DFT results

HSE06+D3 gives Sc2S2BrI (Pmm2) a computed band gap E$_{g}$ of 2.82 eV.

HSE06 gives a substitutional Al impurity at the Cu site in monoclinic Li$_{2}$CuRhO$_{4}$ (P2/m, monoclinic) (1 in 4) a DOS within ~0.4 eV of E$_{F}$ of 0.028 states/eV per atom, a spin polarization near E$_{F}$ of -74.36 %, a net spin magnetic moment per cell of 4 μB and a maximum site-projected spin moment of 0.737 μB.

PBEsol+D3 predicts that rhombohedral InGa$_{2}$BP$_{4}$ (R3m, rhombohedral) has a computed energy gap between occupied and unoccupied states of 0.160 eV.

LDA predicts that Mo substituting for W in W2C (Pbcn) (1 in 16) (remark: doubtful: it includes the strain energy of another functional's geometry) has a substitutional energy of -0.20 eV.